Relaxed structures from a DFT study of interstitial H near the interface of Al2O3 on Si(001)

They can include metastable forms and reference structures, such as a clean host or a free molecule. Learned potentials proposed many of the starting structures, and made any amorphous part.

A periodic cell (Al54H5O93Si104, charge +1), relaxed in r2SCAN:
256
Lattice="10.8885 0 0 0 10.8885 0 0.0498 0.3116 31.9149" pbc="T T T"
O 4.059 7.098 0.086
Si 0.256 5.304 0.501
Si 5.127 5.927 0.526
Si 6.014 10.435 0.489
Si 8.374 2.576 0.555
Si 7.75 8.773 0.623
Si 10.7 0.425 0.692
Si 2.582 3.212 0.659
Si 3.062 8.259 0.689
Si 6.872 1.34 1.842
Si 1.4 6.97 1.784
Si 6.827 6.981 1.824
Si 1.452 1.564 1.924
Si 9.591 4.167 1.855
Si 9.499 9.693 1.887
Si 4.116 4.352 1.969
Si 4.322 9.684 1.984
Si 5.528 2.852 3.14
Si 8.232 5.599 3.141
Si 2.86 0.173 3.211
Si 0.055 8.318 3.16
Si 8.219 0.143 3.344
Si 0.032 2.863 3.303
Si 2.723 5.673 3.294
Si 5.56 8.277 3.355
Si 6.879 4.23 4.523
Si 9.579 6.965 4.547
Si 1.438 9.689 4.529
Si 4.172 1.55 4.584
Si 1.402 4.259 4.625
Si 9.588 1.511 4.664
Si 4.125 6.97 4.655
Si 6.894 9.65 4.696
Si 0.095 0.139 5.946
Si 2.792 2.891 5.949
Si 5.516 5.575 5.929
Si 5.509 0.173 5.973
Si 8.218 2.905 5.958
Si 0.044 5.625 5.956
Si 8.268 8.295 5.995
Si 2.772 8.355 5.96
Si 1.436 1.515 7.313
Si 6.875 1.536 7.331
Si 4.158 4.242 7.304
Si 9.584 4.259 7.321
Si 6.871 6.936 7.317
Si 1.423 6.982 7.318
Si 4.135 9.7 7.326
Si 9.631 9.682 7.32
Si 2.781 0.159 8.69
Si 8.263 0.163 8.667
Si 0.062 2.881 8.666
Si 5.506 2.9 8.675
Si 2.807 5.612 8.658
Si 8.235 5.604 8.692
Si 0.083 8.341 8.689
Si 5.511 8.325 8.665
Si 4.152 1.526 10.014
Si 1.438 4.248 10.009
Si 6.874 4.247 10.045
Si 4.163 6.962 10.045
Si 9.597 6.995 10.026
Si 6.895 9.686 10.017
Si 9.599 1.525 10.062
Si 1.422 9.693 10.07
Si 5.551 0.196 11.347
Si 0.08 5.634 11.345
Si 0.059 0.161 11.446
Si 2.785 2.869 11.364
Si 8.204 2.875 11.413
Si 5.565 5.634 11.417
Si 2.793 8.318 11.4
Si 8.241 8.333 11.41
Si 4.202 4.198 12.676
Si 9.569 4.311 12.674
Si 4.21 9.71 12.662
Si 1.441 1.537 12.779
Si 6.858 1.508 12.817
Si 1.417 6.955 12.759
Si 6.928 6.989 12.832
Si 9.553 9.696 12.814
Si 10.878 2.96 14.012
Si 2.859 5.539 13.986
Si 0.029 8.309 14.135
Si 5.552 8.441 14.091
Si 2.889 11.023 14.053
Si 8.174 0.15 14.234
Si 5.495 2.897 14.162
Si 8.308 5.596 14.193
Si 1.461 4.218 15.326
Si 4.19 6.975 15.257
Si 1.483 9.686 15.359
Si 9.552 1.638 15.452
Si 6.898 4.217 15.537
Si 4.12 1.527 15.554
Si 9.62 6.983 15.635
Si 6.785 9.717 15.701
Si 0.507 0.62 16.395
Si 2.167 2.332 16.563
Si 5.755 5.932 16.639
Si 2.707 8.139 16.606
Si 0.526 5.841 16.695
Si 8.071 2.709 16.981
Si 8.009 8.139 16.989
Si 5.619 0.496 17.072
O 1.593 7.027 17.16
O 6.882 6.957 17.31
O 7.01 1.431 17.509
H 0.167 0.38 17.832
H 4.969 5.384 17.762
O 3.612 8.711 17.809
O 0.393 5.077 18.142
O 2.137 2.429 18.236
O 8.583 8.794 18.344
O 8.565 3.308 18.392
O 5.186 0.496 18.729
Al 0.932 3.673 19.227
Al 1.594 0.9 19.253
O 1.492 10.073 19.298
Al 6.992 0.935 19.396
Al 3.688 8.258 19.463
O 8.741 0.645 19.655
O 0.326 2.065 19.73
O 2.356 4.726 19.652
Al 1.066 6.113 19.678
O 5.354 7.51 19.705
H 5.642 3.768 19.795
O 7.892 5.519 19.849
O 5.205 4.677 19.851
Al 8.639 9.621 19.895
Al 7.993 3.709 20.037
O 2.196 7.5 20.012
O 6.605 2.519 20.142
Al 6.256 6.088 20.134
O 10.639 7.288 20.052
O 6.901 10.133 20.2
Al 4.383 0.266 20.383
Al 0.831 8.828 20.358
O 2.844 1.105 20.528
O 10.912 4.794 20.467
O 4.272 9.45 20.637
Al 9.872 1.499 20.691
Al 3.669 4.457 20.715
Al 9.16 6.54 20.709
O 10.139 9.678 20.815
Al 5.989 8.765 20.902
O 8.066 8.041 21.046
O 9.154 3.058 21.221
O 4.113 3.043 21.655
O 5.352 0.778 21.783
O 6.131 6.486 21.853
Al 2.653 2.03 22.036
O 10.62 0.898 22.131
Al 5.861 2.542 22.122
O 1.509 3.392 22.128
O 6.941 4.027 22.11
O 3.397 5.564 22.09
O 1.352 9.232 22.134
Al 10.545 4.374 22.15
O 9.081 5.618 22.252
Al 10.592 9.996 22.551
O 6.2 9.138 22.669
Al 4.693 6.471 22.839
Al 8.174 8.399 22.848
O 7.407 1.662 22.877
Al 6.69 10.934 22.867
Al 8.36 3.122 23.002
Al 2.156 4.735 23.063
Al 7.239 5.529 23.137
O 0.699 5.662 23.069
O 9.97 8.284 23.176
O 8.341 10.177 23.23
O 3.984 7.969 23.275
O 2.067 1.102 23.393
Al 2.423 8.774 23.412
O 10.123 3.133 23.505
Al 0.278 1.654 23.725
O 5.302 2.71 23.977
Al 10.882 7.01 23.994
O 7.627 7.137 23.959
O 5.471 5.542 24.075
O 7.976 4.316 24.349
Al 4.976 9.209 24.252
O 10.675 10.793 24.309
O 2.954 4.031 24.425
O 5.762 10.842 24.452
O 1.462 7.871 24.603
O 3.235 9.885 24.57
Al 4.716 4.162 24.744
Al 9.047 10.453 24.858
Al 2.204 0.459 25.127
Al 5.097 1.41 25.112
O 10.237 6.159 25.389
O 1.002 1.981 25.463
Al 8.865 5.054 25.633
O 5.676 8.307 25.635
O 3.47 1.588 25.741
Al 7.355 7.658 25.651
O 8.502 9.025 25.718
Al 2.279 3.154 25.93
O 8.518 0.615 26.174
Al 1.949 8.383 26.27
O 7.689 6.082 26.449
O 1.48 10.178 26.428
O 4.437 4.305 26.509
O 1.832 4.931 26.501
O 5.873 2.009 26.585
O 9.869 4.212 26.838
O 3.442 7.42 26.77
Al 0.269 5.71 26.948
Al 3.357 5.681 27.104
Al 7.348 1.362 27.207
O 0.765 7.485 27.225
Al 5.16 8.097 27.422
Al 8.199 9.721 27.392
Al 4.695 2.836 27.701
O 7.21 8.262 27.692
Al 0.407 10.851 27.719
O 2.685 2.901 27.794
O 9.929 9.704 27.934
Al 9.67 2.959 28.019
O 7.955 2.638 28.198
O 5.613 6.513 28.249
Al 7.585 6.562 28.18
O 7.038 10.866 28.226
O 10.591 1.488 28.352
O 4.657 9.419 28.371
O 9.41 6.862 28.532
Al 10.605 8.116 28.514
O 0.518 5.198 28.704
O 4.399 1.33 28.776
O 3.289 5.267 28.888
O 1.776 10.911 28.922
Al 2.671 1.517 28.978
O 5.576 3.756 28.968
Al 1.889 4.176 29.032
Al 5.43 10.736 29.13
O 7.939 5.201 29.296
Al 4.986 5.384 29.433
Al 7.257 3.619 29.549
Al 9.792 5.387 29.631
O 9.905 3.498 29.7
O 0.535 8.56 29.909
O 1.621 2.635 29.96
Al 10.813 2.032 30.206
Al 1.387 9.919 30.378
O 5.705 10.922 30.836
O 0.374 0.39 31.038
O 5.55 5.551 31.032
O 7.535 3.147 31.163
O 10.288 6.021 31.159
H 8.223 8.717 31.151
H 3.471 2.922 31.497
O 2.65 9.609 31.459
O 9.783 1.965 31.884
O 1.534 4.586 31.877

A periodic cell (Al54H5O93Si104, net moment 1 μB), relaxed in r2SCAN:
256
Lattice="10.8885 0 0 0 10.8885 0 0.0498 0.3116 31.9149" pbc="T T T"
O 4.066 7.093 0.082
Si 8.373 2.571 0.548
Si 0.261 5.296 0.508
Si 5.131 5.919 0.523
Si 6.021 10.428 0.489
Si 7.758 8.762 0.611
Si 10.705 0.422 0.679
Si 2.589 3.199 0.651
Si 3.068 8.254 0.682
Si 6.887 1.326 1.84
Si 1.413 6.958 1.781
Si 6.84 6.966 1.811
Si 1.461 1.549 1.915
Si 9.6 4.15 1.855
Si 9.514 9.678 1.869
Si 4.128 4.335 1.96
Si 4.335 9.668 1.982
Si 5.541 2.836 3.131
Si 8.242 5.583 3.133
Si 0.067 8.305 3.15
Si 2.87 0.156 3.201
Si 8.239 0.124 3.331
Si 0.046 2.844 3.297
Si 2.738 5.655 3.286
Si 5.576 8.257 3.345
Si 6.896 4.208 4.514
Si 9.598 6.944 4.534
Si 1.456 9.667 4.519
Si 4.19 1.529 4.569
Si 1.422 4.236 4.614
Si 4.147 6.945 4.646
Si 9.609 1.485 4.657
Si 6.92 9.625 4.678
Si 0.116 0.112 5.938
Si 5.534 0.148 5.946
Si 2.813 2.866 5.937
Si 8.237 2.879 5.946
Si 5.536 5.549 5.921
Si 0.064 5.601 5.938
Si 2.793 8.33 5.946
Si 8.29 8.27 5.982
Si 1.464 1.484 7.3
Si 6.897 1.5 7.314
Si 4.183 4.21 7.295
Si 9.61 4.23 7.302
Si 1.448 6.949 7.301
Si 6.898 6.906 7.303
Si 9.657 9.648 7.31
Si 4.171 9.674 7.298
Si 0.087 2.85 8.647
Si 2.827 5.576 8.644
Si 5.538 8.296 8.643
Si 2.825 0.129 8.664
Si 8.286 0.128 8.65
Si 5.532 2.861 8.661
Si 8.266 5.572 8.674
Si 0.112 8.303 8.674
Si 4.176 1.495 10.009
Si 9.629 1.487 10.037
Si 1.459 4.212 9.998
Si 6.915 4.2 10.018
Si 4.195 6.925 10.015
Si 9.632 6.952 10.017
Si 1.48 9.649 10.03
Si 6.925 9.645 10.002
Si 5.584 0.159 11.327
Si 0.124 0.122 11.383
Si 2.801 2.836 11.361
Si 8.247 2.84 11.399
Si 0.106 5.587 11.35
Si 5.597 5.585 11.368
Si 2.824 8.264 11.379
Si 8.278 8.292 11.393
Si 4.228 4.18 12.645
Si 4.239 9.663 12.625
Si 9.611 4.256 12.697
Si 9.652 9.654 12.743
Si 1.446 1.495 12.769
Si 6.898 1.473 12.788
Si 1.455 6.9 12.76
Si 6.968 6.905 12.788
Si 2.899 5.493 14.001
Si 5.594 8.359 14.008
Si 2.891 10.962 14.004
Si 5.501 2.859 14.113
Si 10.904 2.906 14.067
Si 0.059 8.252 14.122
Si 8.315 11.025 14.127
Si 8.324 5.526 14.207
Si 4.224 6.962 15.253
Si 1.495 9.644 15.343
Si 1.547 4.121 15.37
Si 4.168 1.436 15.461
Si 9.542 1.611 15.53
Si 6.872 4.154 15.537
Si 7.008 9.596 15.452
Si 9.673 6.902 15.637
Si 0.515 0.561 16.416
Si 5.774 0.243 16.647
Si 2.247 2.206 16.622
Si 5.767 5.903 16.638
Si 2.72 8.109 16.609
Si 0.58 5.758 16.703
Si 8.068 8.091 16.975
Si 7.925 2.631 17.073
O 1.626 6.968 17.128
O 6.911 6.939 17.254
O 6.878 1.29 17.533
H 0.18 0.253 17.836
H 5 5.367 17.781
O 3.576 8.684 17.829
O 0.412 5.028 18.161
O 2.252 2.278 18.298
O 8.56 8.792 18.337
O 8.245 3.273 18.502
H 4.577 1.6 18.913
O 4.944 0.751 19.193
Al 1.569 0.85 19.34
Al 0.936 3.654 19.288
O 1.499 10.024 19.313
Al 6.869 0.89 19.459
Al 3.679 8.268 19.492
O 5.373 7.595 19.645
O 8.671 0.623 19.666
O 0.268 2.05 19.676
O 2.375 4.662 19.683
Al 1.077 6.08 19.735
O 5.288 4.711 19.86
O 7.862 5.579 19.891
Al 8.591 9.642 19.9
O 2.188 7.476 20.03
Al 6.192 6.125 20.083
O 10.628 7.258 20.079
Al 7.667 3.75 20.198
O 6.805 10.104 20.188
O 6.591 2.327 20.413
Al 0.806 8.799 20.374
O 0.056 4.766 20.505
Al 3.804 4.445 20.642
Al 4.229 0.206 20.742
O 2.676 1.024 20.732
Al 9.774 1.569 20.669
Al 9.106 6.576 20.725
O 4.215 9.375 20.785
O 10.122 9.674 20.807
Al 5.984 8.714 20.973
O 8.054 8.102 21.083
O 9.075 3.12 21.241
O 4.054 3.025 21.672
O 6.095 6.619 21.83
O 5.212 0.734 22.085
O 10.553 0.944 22.112
Al 2.595 2.08 22.126
Al 5.811 2.522 22.13
O 6.902 4.067 22.109
O 3.391 5.547 22.056
O 1.33 9.246 22.148
O 1.402 3.371 22.234
Al 10.485 4.386 22.169
O 9.059 5.668 22.28
Al 10.573 10.04 22.534
Al 4.651 6.492 22.804
O 6.189 9.163 22.751
Al 8.157 8.442 22.882
O 7.356 1.688 23.001
Al 8.308 3.142 23.029
Al 2.134 4.762 23.026
Al 6.657 10.956 23.007
Al 7.211 5.579 23.131
O 0.679 5.697 23.061
O 9.95 8.331 23.202
O 3.951 7.966 23.336
O 8.321 10.213 23.276
O 2.016 1.112 23.45
Al 2.4 8.792 23.431
O 10.053 3.163 23.551
Al 0.237 1.702 23.717
O 5.256 2.745 24.008
O 5.451 5.574 24.041
Al 10.855 7.034 23.987
O 7.618 7.164 23.983
Al 4.954 9.21 24.301
O 10.663 10.833 24.308
O 2.921 4.082 24.426
O 7.921 4.361 24.359
O 1.43 7.893 24.619
O 3.207 9.899 24.605
O 5.766 10.828 24.608
Al 4.688 4.21 24.735
Al 9.053 10.47 24.883
Al 5.063 1.436 25.131
Al 2.155 0.48 25.15
O 10.218 6.177 25.389
O 0.958 2.02 25.497
Al 8.839 5.081 25.63
Al 7.345 7.679 25.669
O 5.66 8.297 25.678
O 8.498 9.042 25.75
O 3.433 1.613 25.762
Al 2.251 3.181 25.917
O 8.526 0.618 26.221
Al 1.923 8.405 26.273
O 1.44 10.195 26.445
O 4.424 4.35 26.51
O 1.81 4.949 26.527
O 7.684 6.114 26.478
O 5.853 2.044 26.599
O 9.84 4.242 26.848
O 3.415 7.45 26.796
Al 0.244 5.733 26.945
Al 3.337 5.71 27.105
Al 7.325 1.383 27.209
O 0.737 7.507 27.234
Al 5.146 8.119 27.45
Al 8.186 9.752 27.412
Al 4.676 2.868 27.697
O 7.2 8.297 27.737
Al 0.381 10.876 27.73
O 2.681 2.93 27.797
Al 9.65 2.982 28.02
O 9.913 9.728 27.977
O 7.939 2.656 28.205
Al 7.575 6.595 28.206
O 7.013 10.897 28.241
O 5.605 6.541 28.275
O 10.575 1.512 28.366
O 4.633 9.436 28.404
Al 10.594 8.137 28.533
O 9.391 6.894 28.576
O 0.494 5.221 28.709
O 4.385 1.356 28.788
O 3.273 5.293 28.893
O 1.768 10.936 28.921
Al 2.659 1.544 28.972
O 5.561 3.775 28.97
Al 1.873 4.198 29.001
Al 5.414 10.762 29.136
O 7.926 5.22 29.314
Al 4.969 5.399 29.433
Al 7.241 3.637 29.552
Al 9.778 5.405 29.641
O 9.889 3.515 29.708
O 0.548 8.566 29.921
O 1.609 2.664 29.954
Al 10.807 2.051 30.198
Al 1.399 9.931 30.37
O 5.697 10.936 30.845
O 0.383 0.401 31.03
O 5.547 5.539 31.032
H 8.226 8.707 31.137
O 7.524 3.15 31.166
O 10.285 6.02 31.177
H 3.47 2.909 31.485
O 2.652 9.614 31.465
O 9.781 1.962 31.88
O 1.54 4.58 31.893

A periodic cell (Al54H5O93Si104, net moment 1 μB), relaxed in r2SCAN:
256
Lattice="10.8885 0 0 0 10.8885 0 0.0498 0.3116 31.9149" pbc="T T T"
O 4.043 7.091 0.096
Si 0.243 5.296 0.516
Si 5.114 5.92 0.533
Si 6.003 10.43 0.497
Si 8.365 2.573 0.558
Si 7.737 8.767 0.638
Si 10.693 0.426 0.696
Si 2.568 3.2 0.683
Si 3.048 8.252 0.702
Si 6.863 1.336 1.849
Si 1.386 6.964 1.8
Si 6.811 6.974 1.839
Si 1.437 1.556 1.946
Si 9.575 4.163 1.869
Si 9.491 9.691 1.895
Si 4.107 4.345 1.982
Si 4.309 9.679 1.996
Si 2.846 0.163 3.23
Si 5.517 2.844 3.156
Si 8.215 5.592 3.16
Si 0.041 8.313 3.177
Si 0.015 2.857 3.32
Si 2.711 5.666 3.31
Si 8.207 0.138 3.357
Si 5.545 8.271 3.371
Si 6.864 4.221 4.544
Si 4.16 1.542 4.603
Si 1.388 4.252 4.644
Si 9.564 6.958 4.566
Si 1.424 9.68 4.551
Si 9.573 1.505 4.685
Si 4.111 6.963 4.675
Si 6.882 9.643 4.712
Si 5.5 5.567 5.949
Si 0.08 0.132 5.966
Si 5.495 0.164 5.994
Si 2.776 2.882 5.969
Si 8.202 2.896 5.982
Si 0.029 5.617 5.976
Si 2.756 8.345 5.983
Si 8.252 8.287 6.016
Si 1.421 1.506 7.337
Si 4.142 4.233 7.326
Si 9.569 4.251 7.345
Si 6.854 6.926 7.341
Si 1.407 6.973 7.344
Si 4.12 9.69 7.35
Si 9.615 9.673 7.342
Si 6.859 1.526 7.357
Si 2.764 0.15 8.713
Si 8.247 0.153 8.691
Si 0.047 2.87 8.69
Si 5.487 2.889 8.698
Si 2.789 5.6 8.681
Si 8.218 5.596 8.715
Si 0.065 8.333 8.712
Si 5.494 8.312 8.689
Si 4.134 1.516 10.04
Si 1.421 4.237 10.034
Si 6.881 9.672 10.041
Si 9.584 1.513 10.089
Si 6.858 4.233 10.067
Si 4.143 6.949 10.07
Si 9.576 6.99 10.051
Si 1.403 9.685 10.095
Si 5.538 0.184 11.361
Si 2.76 2.851 11.385
Si 8.183 2.858 11.433
Si 0.061 5.625 11.36
Si 5.55 5.622 11.433
Si 2.767 8.303 11.417
Si 8.225 8.327 11.434
Si 0.046 0.154 11.473
Si 4.184 4.182 12.684
Si 9.553 4.296 12.685
Si 4.19 9.699 12.666
Si 1.423 1.528 12.815
Si 6.844 1.485 12.842
Si 1.385 6.948 12.782
Si 9.532 9.693 12.846
Si 6.915 6.974 12.851
Si 10.856 2.95 14.022
Si 2.828 5.522 13.97
Si 5.537 8.435 14.08
Si 2.874 11.006 14.054
Si 5.469 2.865 14.161
Si 8.297 5.584 14.193
Si 10.887 8.296 14.158
Si 8.159 0.148 14.274
Si 4.147 6.981 15.223
Si 1.448 4.207 15.325
Si 1.466 9.675 15.365
Si 9.531 1.655 15.494
Si 6.897 4.177 15.511
Si 4.104 1.501 15.56
Si 9.586 6.962 15.665
Si 6.754 9.69 15.714
Si 0.5 0.618 16.394
Si 2.152 2.32 16.536
Si 5.736 5.909 16.529
Si 2.687 8.131 16.601
Si 0.521 5.835 16.688
Si 8.033 2.716 17.017
Si 7.937 8.087 17.011
Si 5.609 0.473 17.069
O 1.589 7.017 17.197
O 6.798 6.89 17.363
O 6.997 1.41 17.515
H 4.811 5.28 17.544
H 0.169 0.356 17.834
O 3.616 8.708 17.786
O 0.399 5.069 18.14
O 2.146 2.443 18.214
O 8.488 8.749 18.375
O 8.429 3.317 18.454
O 5.204 0.448 18.735
H 5.025 4.904 18.775
Al 1.595 0.914 19.219
Al 0.965 3.681 19.208
O 1.531 10.08 19.309
Al 7.034 0.919 19.384
Al 3.681 8.336 19.456
O 8.788 0.606 19.601
O 2.405 4.731 19.626
Al 1.11 6.128 19.639
O 0.331 2.085 19.708
O 5.392 7.659 19.718
O 5.215 4.913 19.753
O 7.925 5.547 19.859
Al 8.646 9.595 19.912
O 10.678 7.3 20.016
O 2.234 7.513 20.019
Al 7.84 3.721 20.124
Al 6.352 6.266 20.116
O 6.614 2.387 20.25
O 6.935 10.184 20.307
Al 4.383 0.339 20.38
Al 0.854 8.832 20.353
O 2.841 1.161 20.5
O 0.076 4.826 20.474
Al 9.863 1.526 20.65
Al 3.743 4.505 20.678
Al 9.225 6.517 20.692
O 4.218 9.527 20.658
O 10.158 9.661 20.814
Al 5.912 8.885 20.935
O 8.116 8.018 21.046
O 9.153 3.079 21.206
O 4.144 3.085 21.616
O 6.143 6.483 21.849
O 5.283 0.773 21.857
Al 2.686 2.058 22.02
Al 5.883 2.528 22.047
O 6.97 4.036 22.045
O 10.611 0.91 22.1
O 1.514 3.391 22.139
Al 10.566 4.375 22.139
O 3.421 5.577 22.075
O 1.368 9.243 22.133
O 9.115 5.626 22.256
Al 10.61 10.011 22.533
O 6.179 9.147 22.691
Al 4.711 6.482 22.832
Al 8.211 8.39 22.829
O 7.415 1.665 22.886
Al 6.69 10.943 22.87
Al 8.38 3.115 22.978
Al 2.179 4.747 23.038
Al 7.262 5.536 23.103
O 0.723 5.668 23.071
O 9.996 8.298 23.186
O 8.338 10.168 23.225
O 3.991 7.97 23.284
O 2.084 1.11 23.368
Al 2.436 8.782 23.409
O 10.134 3.14 23.499
Al 0.296 1.667 23.687
O 7.646 7.139 23.944
O 5.317 2.729 23.953
Al 10.901 7.013 23.988
O 5.494 5.551 24.065
O 7.98 4.318 24.319
Al 4.987 9.22 24.255
O 10.683 10.811 24.288
O 2.97 4.054 24.414
O 5.787 10.845 24.478
O 1.476 7.879 24.603
O 3.246 9.894 24.57
Al 4.734 4.173 24.725
Al 9.059 10.449 24.842
Al 2.215 0.474 25.107
Al 5.115 1.43 25.087
O 1.019 1.992 25.44
O 10.247 6.16 25.381
Al 8.872 5.053 25.608
Al 7.369 7.658 25.631
O 5.691 8.306 25.633
O 3.486 1.603 25.721
O 8.522 9.02 25.712
Al 2.296 3.161 25.906
O 8.526 0.598 26.176
Al 1.96 8.393 26.264
O 7.702 6.084 26.436
O 1.489 10.19 26.422
O 4.45 4.312 26.497
O 1.841 4.931 26.503
O 5.886 2.02 26.573
O 9.87 4.211 26.824
O 3.453 7.427 26.767
Al 0.274 5.714 26.938
Al 3.371 5.687 27.091
Al 7.353 1.36 27.198
O 0.775 7.49 27.22
Al 5.178 8.101 27.419
Al 8.21 9.728 27.379
Al 4.706 2.84 27.687
O 7.223 8.267 27.691
Al 0.417 10.855 27.714
O 2.7 2.899 27.778
O 9.939 9.708 27.93
Al 9.676 2.962 28.01
O 7.963 2.635 28.191
O 5.626 6.514 28.244
Al 7.597 6.564 28.169
O 7.043 10.869 28.224
O 10.602 1.494 28.345
O 4.668 9.417 28.373
O 9.42 6.862 28.527
Al 10.612 8.12 28.507
O 0.52 5.196 28.693
O 4.409 1.332 28.767
O 3.298 5.269 28.875
O 1.783 10.915 28.923
Al 2.681 1.52 28.969
O 5.584 3.758 28.96
Al 1.898 4.175 28.994
Al 5.439 10.737 29.131
O 7.946 5.202 29.289
Al 4.993 5.385 29.428
Al 7.266 3.618 29.542
Al 9.799 5.388 29.628
O 9.907 3.499 29.694
O 1.629 2.645 29.943
O 0.536 8.566 29.905
Al 10.822 2.04 30.205
Al 1.387 9.924 30.381
O 5.7 10.919 30.84
O 0.379 0.399 31.04
O 5.539 5.553 31.033
O 7.535 3.148 31.159
O 10.291 6.013 31.161
H 8.207 8.707 31.165
H 3.449 2.902 31.518
O 2.64 9.602 31.469
O 9.78 1.968 31.884
O 1.517 4.57 31.905
